Computed values

[rev-vdW-DF2] Ir(cod)Cp adsorbed on Ir(211) precovered with 5.5 H per nm², 1.82 nm² cell, cod: 1,5-cyclooctadiene: shortest Ir(adsorbate)–Ir(surface) bond length = 2.64 Å, shortest C-Ir distance (adsorbate C, surface Ir) = 2.12 Å, longest Ir-C bond length in the adsorbate = 2.22 Å, max. C-C bond length (adsorbate) = 1.55 Å